Computed values

r2SCAN+rVV10 with HSE06 band edges run on rock-salt lead selenide in Fm-3m, In_{Pb} center, chemical potentials referenced to the elemental phases (remark: not checked against measurements) finished: defect formation energy E^f for a mid-gap Fermi level = 0.29 eV, preferred defect charge q with the electron chemical potential at mid-gap = 1 e